At the HSE03 level, the (010) facet of Cu2CdGeS3Se (space group Cm, monoclinic) (thickness t = 11.7 Å) shows a calculated band gap of 1.81 eV.
According to GGA-PBEsol, the (111) facet of Co3Ni (space group Pm-3m, cubic) (thickness t = 10.0 Å) has a calculated band gap of 0.00 eV.
At the PBE0-1/3 level, Y6LaSbO12 (space group R-3, rhombohedral) shows a calculated band gap of 4.71 eV.
At the HSE06 level, BaSnBi2 (space group Cmcm, orthorhombic) shows a calculated band gap of 0.00 eV.
At the HISS level, CaY3 (space group P-6m2, hexagonal) shows a calculated band gap of 0.00 eV.
At the GGA-PBEsol level, IrPdCuGa (space group F-43m, cubic) shows a calculated band gap of 0.00 eV.
At the r²SCAN level, RhNi3 (space group I4/mmm, tetragonal) shows a calculated band gap of 0.00 eV.
According to HSE06, a thin (001)-oriented layer of TiGe (film thickness ~9 Å) has a calculated band gap of 0.00 eV.
At the HSEsol level, the (010) facet of SrScCuTe3 (space group P21/m, monoclinic) (thickness t = 6.3 Å) shows a calculated band gap of 1.23 eV.
According to HISS, the (110) facet of Sc4WRu5 (space group P4/mmm, tetragonal) (thickness t = 4.4 Å) has a calculated band gap of 0.00 eV.
At the GGA-PBEsol level, the (100) facet of Rb2TiF5 (space group Immm, orthorhombic) (thickness t = 10.0 Å) (remark: doubtful: the gap is so narrow that the bands may be crossed or inverted) shows a calculated band gap of 0.10 eV.
At the GGA-PBEsol level, TiCrCo10 (space group P1, triclinic) (remark: doubtful) shows a calculated band gap of 0.00 eV.
At the HSEsol level, PbAl2ZrO6 (space group P-3m1, trigonal) shows a calculated band gap of 1.88 eV.
According to r2SCAN+D3(BJ), Sc2ZrO (space group Cmmm, orthorhombic) has a calculated band gap of 0.00 eV.
According to HSE12s, a sheet of PdGeSe4 (space group P2/m) (2 layers) has a calculated band gap of 0.67 eV.
According to HSE06, In2TeMoO8 (space group Cmmm) (remark: doubtful: the cell's symmetry or starting geometry may have kept it from a lower structure) has a calculated band gap of 0.68 eV.